Simulation summary

CuInF₆ (R3̄)
functional: r²SCAN shifted to the HSE06 gap
static refractive index n(0): 1.65
optical permittivity ε_opt: 2.73
589 nm refractive index: 1.70
long-wavelength Δn: 0.021
Δn at 589 nm: 0.027
constringence: 19

Ba₄Nb₃O₁₀ (I4/mmm)
functional: r2SCAN
unscreened Drude ħω_p: 3.47 eV
lowest bare plasma energy over all polarisations: 1.50 eV
energy of the lowest plasmon mode: 2.01 eV
extent of the optically clear region above the plasmon energy: 2.66 eV
avg. Im ε_inter for λ from 800 to 2500 nm: 8.5

Sm(BH4)3 (Fm-3c)
functional: r2SCAN
first-neighbor distance r(B–H): 1.22 Å
first-neighbor distance r(Sm–H): 2.36 Å

NaTl2PaS4 (P2/m)
functional: r²SCAN+rVV10
first-neighbor distance r(Pa–S): 2.55 Å
first-neighbor distance r(Na–S): 2.81 Å
first-neighbor distance r(Tl–S): 3.11 Å